Computed values

Crystal  Symmetry  Case  Theory  Remark  Result
tripotassium vanadate  I-42m, no. 121  (001) plane strained biaxially by +2%, remaining dimensions unchanged  r2SCAN meta-GGA  -  static dielectric constant 6.9
HfZr2NbN4  I4/mmm, no. 139  -  HSE06 hybrid DFT  doubtful: it includes the strain energy of another functional's geometry  formation energy -1.62 eV per atom
ordered In0.25Al0.75As0.5Sb0.5  R3m, no. 160  under biaxial strain of -3% in the (0001) plane  HSE06 hybrid DFT  -  calculated band gap 1.15 eV
Sc2SiGeO7  Cm  -2.25% biaxial strain in the (001) plane  DFT (PBEsol)  -  lowest optical phonon at the zone centre (negative if imaginary) 121.8 cm⁻¹; mean electronic relative permittivity 3.743; long-wavelength refractive index (mean over directions) 1.935
Ti3S3Se2Te  R3, no. 146  external pressure of 1.5 GPa  rVV10  without LO-TO splitting  highest zone-center phonon 346 cm⁻¹
LiHSe  P-1  on the lattice of InHSe  HSE06+D3(BJ)  without LO-TO splitting  highest zone-center phonon 4352 cm⁻¹
LiTlZrF6  P312, no. 149  -  DFT-LDA  -  calculated smallest direct gap 5.397 eV
ScHfTi2C4  P2/m, no. 10  -  MS0  -  formation energy -0.73 eV per atom